Calculations on a C atom (in C7H12HfNO; bonded to 3 H and N; one of 2 alike) of the adsorbed product of the step O-Hf(C5H5)(NMe2)2* + H2O → O-Hf(C5H5)(NMe2)(OH)* + HNMe2 (earlier: HfCp(NMe2)3 binds at O-H and loses NMe2 as HNMe2) on hydroxylated ($\bar{1}$11) face of monoclinic-phase HfO$_{2}$ bearing 2.3 terminal and 2.3 bridging OH groups per square nanometer (adsorbate coverage of 0.76 per nm²) with r²SCAN on r²SCAN+rVV10 geometries (remark: the product may have lower forms) yield an atoms-in-molecules (AIM) charge on C in the ground state of 0.21 e, a final-state Bader charge of C, including the core-hole charge of -0.83 e and an adsorbate's uptake of Bader electrons in response to core ionisation (overstates the charge transfer) of 0.17.
Calculations on a C atom (in CH3Ga; bonded to 3 H and Ga) of reacted GaMe3 (split into CH3Ga (on Ir) and 2 × CH3 (on Ir)) on (2×2) phase of fcc-site O on Ir(111) at 1/4 ML coverage (adsorbate coverage of 0.98 per nm²) with r²SCAN on r²SCAN+rVV10 geometries (remark: other products may be lower) yield an atoms-in-molecules (AIM) charge on C in the ground state of -0.42 e, a final-state Bader charge of C, including the core-hole charge of -1.20 e and an adsorbate's uptake of Bader electrons in response to core ionisation (overstates the charge transfer) of 0.76.
Calculations on a C atom (bonded to 2 H and 2 C; one of 2 alike) of intact adsorbed BuNH2 on Ru(0001) with a quarter monolayer of atomic oxygen adsorbed at hcp hollows in a (2×2) arrangement (adsorbate coverage of 0.99 per nm²) with r²SCAN on r²SCAN+rVV10 geometries yield an atoms-in-molecules (AIM) charge on C in the ground state of 0.02 e and a full span of initial-state C 1s XPS shifts within the set of like atoms (highest − lowest) of 0.17 eV.
Calculations on a C atom (bonded to 6 Ti at 2.02 to 2.15 Å; 2.0 Å into the electrode from the electrode's outer plane) in a stack of monoclinic HfO2(001) between Ti3AlC(001) electrodes with r²SCAN (remark: one small model of the interface; the stack's own moments are left out) yield a carbon net charge from Bader partitioning of the ground-state density of -2.30 e.
Calculations on a C atom (in C5O5W; bonded to O and W; one of 5 alike) of reacted W(CO)6 (split into C5O5W (on Co and Si) and CO (on Co)) on clean CoSi$_{2}$(111) with the surface stacking sequence Si/Co/Si (adsorbate coverage of 0.91 per nm²) with r²SCAN on r²SCAN+rVV10 geometries (remark: other products may be lower) yield an atoms-in-molecules (AIM) charge on C in the ground state of 0.79 e, a final-state Bader charge of C, including the core-hole charge of 0.17 e, an adsorbate's uptake of Bader electrons in response to core ionisation (overstates the charge transfer) of 0.85 and a full span of initial-state C 1s XPS shifts within the set of like atoms (highest − lowest) of 0.13 eV.
With r²SCAN on r²SCAN+rVV10 geometries, we obtain for a C atom (bonded to 3 H and C) of intact adsorbed EtOH on bare Cu(111) (coverage 1.14 per nm²) (remark: the hole is probably overscreened in this small cell) a final-state Bader charge of C, including the core-hole charge of -1.11 e and an adsorbate's uptake of Bader electrons in response to core ionisation (overstates the charge transfer) of 0.33.
With r²SCAN, we obtain for decohesion at a (111) layer of interstitial carbon atoms in Al (Fm$\bar{3}$m, no. 225) (C coverage 3.63 atoms nm⁻² or 1 per 4 primitive 1×1 cells of the plane, no net cell charge, cut through a 2.30 Å interlayer gap, C embedded in the bulk before separation) a C Bader charge of -3.43 e, a d$_{min}$(C-Al) of 2.062 Å and an elongation along the sheet normal of 0.12 Å.
Calculations on the phosphorus-oxygen pair (P$_{Si}$–O$_{i}$) in 4H-SiC (P6$_{3}$mc, no. 186) (4H polytype, charge -1, on the Si site with 4 C at 1.88 to 1.89 Å, atom: C with 3 Si at 1.86 to 1.98 Å, 1 P at 1.88 Å and 1 O at 2.28 Å, 1.9 Å from the defect) with r²SCAN yield a QTAIM atomic charge of C in the ground state of -2.36 e and a Bader charge difference Δq of C (defective minus pristine crystal) of 0.37 e.
With r²SCAN on r²SCAN+rVV10 geometries, we obtain for a C atom (in a molecule with no bond to the surface; bonded to H and 2 C; one of 5 alike) of intact adsorbed SiPh(OMe)3 on SiO$_{2}$ (amorphous, Si-CH$_{3}$ coverage 4.1 nm⁻²) (adsorbate coverage of 0.69 per nm²) (remark: one small patch, and a learned potential made the glass) an atoms-in-molecules (AIM) charge on C in the ground state of -0.11 e, a final-state Bader charge of C, including the core-hole charge of -1.24 e, an adsorbate's uptake of Bader electrons in response to core ionisation (overstates the charge transfer) of 0.06 and a full span of initial-state C 1s XPS shifts within the set of like atoms (highest − lowest) of 0.23 eV.
With r²SCAN on r²SCAN+rVV10 geometries, we obtain for a C atom (bonded to 2 H, N and C; one of 8 alike) of gaseous tetrakis(diethylamido)hafnium (Hf(NEt2)4) (one molecule in free space) an atoms-in-molecules (AIM) charge on C in the ground state of 0.43 e, a final-state Bader charge of C, including the core-hole charge of -0.71 e and a full span of initial-state C 1s XPS shifts within the set of like atoms (highest − lowest) of 0.33 eV.
Calculations on a C atom (in C5H7O2; bonded to 3 H and C; one of 2 alike) of reacted acetylacetone (enol) (split into C5H7O2 (on Ga) and H (on O)) on bare β-Ga2O3(010) (coverage 0.73 per nm²) with r²SCAN on r²SCAN+rVV10 geometries (remark: the surface is metastable, as it has a lower form; other products may be lower) yield an atoms-in-molecules (AIM) charge on C in the ground state of -0.07 e, a final-state Bader charge of C, including the core-hole charge of -1.16 e, an adsorbate's uptake of Bader electrons in response to core ionisation (overstates the charge transfer) of 0.13 and a full span of initial-state C 1s XPS shifts within the set of like atoms (highest − lowest) of 0.31 eV.
With r²SCAN on r²SCAN+rVV10 geometries, we obtain for a C atom (bonded to N and 2 C) of gaseous 4-methylamino-3-penten-2-one (Hacnac) (one molecule in free space) an atoms-in-molecules (AIM) charge on C in the ground state of 0.48 e and a final-state Bader charge of C, including the core-hole charge of -0.69 e.
Calculations on a C atom (bonded to 3 H and C) of intact adsorbed EtCOOH on pristine Mo(110) (adsorbate coverage of 0.89 per nm²) with r²SCAN on r²SCAN+rVV10 geometries yield an atoms-in-molecules (AIM) charge on C in the ground state of -0.01 e, a final-state Bader charge of C, including the core-hole charge of -1.13 e and an adsorbate's uptake of Bader electrons in response to core ionisation (overstates the charge transfer) of 0.40.
With r²SCAN, we obtain for interstitial C in OsAl (Pm-3m) (most stable site, C next to 2 Al and 4 Os) a C Bader charge of -1.54 e and a V$_{Bader}$(C) of 9.3 Å3.
With r²SCAN on r²SCAN+rVV10 geometries, we obtain for a C atom (in C4H10Al; bonded to 3 H and C; one of 2 alike) of the adsorbed product of the step Si-H* + AlEt3 → Si-AlEt2* + C2H6 on Si(100)-(2×1):H with H–Si–Si–H dimers (adsorbate coverage of 0.85 per nm²) (remark: the product may have lower forms) an atoms-in-molecules (AIM) charge on C in the ground state of -0.01 e, a final-state Bader charge of C, including the core-hole charge of -1.10 e and an adsorbate's uptake of Bader electrons in response to core ionisation (overstates the charge transfer) of 0.15.
With r²SCAN on r²SCAN+rVV10 geometries, we obtain for a C atom (in C8H10O2Ru; bonded to 3 H and C; one of 2 alike) of the adsorbed product of the step Ru(dmbd)(CO)3 → Ru(dmbd)(CO)2* + CO (dmbd = 2,3-dimethylbutadiene) on NH$_{2}$/NH-terminated β-Si$_{3}$N$_{4}$(0001) with 6.0 NH$_{2}$ nm⁻² and 6.0 NH nm⁻² (adsorbate coverage of 0.67 per nm²) (remark: the product may have lower forms) an atoms-in-molecules (AIM) charge on C in the ground state of 0.03 e, a final-state Bader charge of C, including the core-hole charge of -1.10 e, an adsorbate's uptake of Bader electrons in response to core ionisation (overstates the charge transfer) of 0.10 and a full span of initial-state C 1s XPS shifts within the set of like atoms (highest − lowest) of 0.11 eV.
With r²SCAN on r²SCAN+rVV10 geometries, we obtain for a C atom (in C2H6N; bonded to 3 H and N; one of 2 alike) of the adsorbed product of the step Hf(NMe2)4 → Hf(NMe2)3* + NMe2* on clean (101)-oriented anatase-type TiO$_{2}$ surface (adsorbate coverage of 0.86 per nm²) (remark: the product may have lower forms) an atoms-in-molecules (AIM) charge on C in the ground state of 0.42 e, a final-state Bader charge of C, including the core-hole charge of -0.78 e, an adsorbate's uptake of Bader electrons in response to core ionisation (overstates the charge transfer) of 0.25 and a full span of initial-state C 1s XPS shifts within the set of like atoms (highest − lowest) of 0.08 eV.
With r²SCAN on r²SCAN+rVV10 geometries, we obtain for a C atom (bonded to 3 H and O; one of 4 alike) of gaseous tetramethoxohafnium (Hf(OMe)4) (one molecule in free space) an atoms-in-molecules (AIM) charge on C in the ground state of 0.60 e and a final-state Bader charge of C, including the core-hole charge of -0.50 e.
With r²SCAN on r²SCAN+rVV10 geometries, we obtain for a C atom (in C5H9O2; bonded to 3 H and C; one of 3 alike) of reacted tBuCOOH (split into C5H9O2 (on Ti) and H (on Ti)) on clean TiN(100) (adsorbate coverage of 0.86 per nm²) (remark: other products may be lower; the hole is probably overscreened in this small cell; a charge-transfer final state, so the main line may lie higher) a final-state Bader charge of C, including the core-hole charge of -1.13 e and an adsorbate's uptake of Bader electrons in response to core ionisation (overstates the charge transfer) of 0.47.
With r²SCAN on r²SCAN+rVV10 geometries, we obtain for a C atom (bonded to H and 2 C; C-C 1.35 to 1.50 Å) of gaseous 1-methylcyclopentadiene (MeCpH) (one molecule in free space) an atoms-in-molecules (AIM) charge on C in the ground state of -0.06 e and a final-state Bader charge of C, including the core-hole charge of -1.18 e.
Calculations on a C atom (bonded to 2 H, C and In; one of 2 alike) of gaseous (bis(trimethylsilyl)amido)diethylindium (InEt2(hmds)) (one molecule in free space) with r²SCAN on r²SCAN+rVV10 geometries yield an atoms-in-molecules (AIM) charge on C in the ground state of -0.37 e and a final-state Bader charge of C, including the core-hole charge of -1.15 e.
Calculations on a C atom (bonded to H, N and C; one of 2 alike) of intact adsorbed pyridine on hydroxylated ($\bar{1}$11) face of monoclinic-phase ZrO$_{2}$ bearing 4.5 bridging OH groups per square nanometer (adsorbate coverage of 0.75 per nm²) with r²SCAN on r²SCAN+rVV10 geometries yield an atoms-in-molecules (AIM) charge on C in the ground state of 0.50 e, a final-state Bader charge of C, including the core-hole charge of -0.72 e, an adsorbate's uptake of Bader electrons in response to core ionisation (overstates the charge transfer) of 0.13 and a full span of initial-state C 1s XPS shifts within the set of like atoms (highest − lowest) of 0.17 eV.
With r²SCAN on r²SCAN+rVV10 geometries, we obtain for a C atom (in CH3Ga; bonded to 3 H and Ga) of reacted GaMe3 (split into CH3Ga (on W) and 2 × CH3 (on W)) on bare W(110) (coverage 0.88 per nm²) (remark: other products may be lower) an atoms-in-molecules (AIM) charge on C in the ground state of -0.42 e, a final-state Bader charge of C, including the core-hole charge of -1.20 e and an adsorbate's uptake of Bader electrons in response to core ionisation (overstates the charge transfer) of 0.84.
Calculations on a C atom (bonded to 3 H and Si; one of 3 alike) of intact adsorbed SiMe3(NMe2) on clean MgO(100) (adsorbate coverage of 0.71 per nm²) with r²SCAN on r²SCAN+rVV10 geometries yield an atoms-in-molecules (AIM) charge on C in the ground state of -0.68 e, a final-state Bader charge of C, including the core-hole charge of -1.40 e, an adsorbate's uptake of Bader electrons in response to core ionisation (overstates the charge transfer) of 0.10 and a full span of initial-state C 1s XPS shifts within the set of like atoms (highest − lowest) of 0.07 eV.